Within PET-OMat-S (machine-learned potential), a neutral missing sulfur atom (v_S) in HP3-SiS2 (S-rich case, periodic cell with 24 atoms) is found to have a formation energy of 2.22 eV.
Within PBE+rVV10L, substitutional cadmium on the gallium site (Cd_Ga) (site 1 of 3) in InGa3Se3S (space group No. 156) (doped with 16.7% cadmium) (remark: doubtful) is found to have a net spin moment of the cell of 0.128 μB and a largest spin moment on one atom of 0.072 μB.
Within DFT (PBEsol), a (11-20) slab of MnNbAs2 (space group No. 164) (film thickness 5.1 Å) is found to have a mean distance to the nearest neighbour of 2.441 Å, a distance between the film's outermost nuclei of 3.743 Å and a shortest distance between two atoms of 2.306 Å.
Within DFT (PBE), substitutional zinc on the aluminum site (Zn_Al) in In2GaAlN4 (space group No. 6) (sublattice concentration 1/4) is found to have a lattice constant a of 5.550 Å, a lattice constant b of 3.377 Å, a lattice constant c of 5.842 Å, a mean distance from the doped site to its 4 nearest neighbours of 2.114 Å and a change in volume per atom of 0.838 %.
A sheet of Mo4Se3STe4 was studied in hybrid DFT (HSE06) (remark: doubtful: it includes the strain energy of another functional's geometry), where its energy of mixing from MoSTe and MoSeTe as such sheets equals -2.002 meV/atom.
Al2AsBi (space group P3m1) was studied in hybrid DFT (HSE06), where its calculated band gap equals 0.21 eV.
Substitutional lithium on the germanium site (Li_Ge) (site 2 of 2) in Ge2BiSb3Te8 (space group No. 1) (sublattice concentration 1/4) was studied in DFT (PBE), where its calculated gap between filled and empty levels equals 0.000 eV.
SnGe5Se6 (space group No. 6) was studied in HSE06@PBE (remark: doubtful: the step to a band edge, which was taken from another method's bands, may not hold here), where its calculated gap between filled and empty levels equals 0.000 eV.
Within SevenNet-l3i5+D3(BJ) (machine-learned potential), substitutional sulfur on the nitrogen site (S_N) (site 3 of 3) in BaSi6N8 (space group No. 44) (sublattice concentration 1/16) is found to have a substitution energy of 1.32 eV.
Within PET-OMAD-S (machine-learned potential), a neutral Li interstitial in Sc3AlN4 (space group Pm-3m) (32-atom cell, from the pure elements) is found to have a formation energy of 2.26 eV.
Within rigid-ion Morse (force field), BaCaZr2O6 (space group No. 225) is found to have a bulk modulus of 183 GPa.
Within HSE06@PBE, a (010) slab of GeSi2N4 (space group No. 11) (film thickness 4.4 Å) is found to have an ionization energy of 6.72 eV.
Within r2SCAN+D3(BJ), a two-dimensional structure of Sb2Se3 (space group No. 62) (thickness of 2 layers) is found to have an electron affinity of 4.19 eV. When Sb2Se3 (Pnma) is measured, the electron affinity is 4.15 eV.
A (100)-cut slab of TiSi2 (thickness ≈ 7 Å) was studied in DFT (PBE), where its work function equals 3.98 eV.
A (11-20) slab of MoRu (space group No. 187) (film thickness 12.3 Å) was studied in DFT (LDA), where its density of states within about 0.2 eV of the Fermi level equals 0.908 states/eV per atom.
A (110) slab of B2 FeRh (film thickness 6.3 Å) was studied in SevenNet-0 (machine-learned potential), where its surface energy equals 1.63 J/m2.
Within DFT (LDA), a two-dimensional structure of NiBNBi (space group No. 129) (1 layer thick) is found to have a work function of 3.68 eV.
Within PBE+D3(BJ), a sheet of AuGaS2 (space group R3m) (1 layer) (remark: doubtful) is found to have a work function of 4.25 eV.
Within DFT (PBEsol), a (11-20) slab of AgCoO2 (space group No. 166) (film thickness 8.5 Å) is found to have a mean distance to the nearest neighbour of 1.909 Å, a distance between the film's outermost nuclei of 7.020 Å and a shortest distance between two atoms of 1.818 Å.
Al2In2Sb3As (space group Cmm2) was studied in r2SCANh (remark: doubtful: it includes the strain energy of another functional's geometry), where its energy of mixing from In4Sb3As and Al4Sb3As in the P-43m structure equals 6.887 meV/atom.
Within DFT (PBE), a neutral missing indium atom (v_In) (next to 3 P and 1 Sb) in ordered InP0.5Sb0.5 (space group No. 156) (36-site supercell) (remark: doubtful) is found to have a net spin moment of the cell of 0.370 μB and a largest spin moment on one atom of 0.025 μB.
The (001) surface of GeSiO4 (space group P21/c) (9.4 Å film) was studied in PET-OMAD-S (machine-learned potential), where its surface energy equals 1.78 J/m2.
A (100) slab of NiFe (space group No. 12) (film thickness 16.4 Å) was studied in DFT (PBE), where its net magnetic moment equals 1.66 μB/atom.
A (001) slab of Hf3C2N (space group No. 139) (film thickness 20.6 Å) was studied in DFT (PBEsol), where its density of states within about 0.2 eV of the Fermi level equals 0.178 states/eV per atom.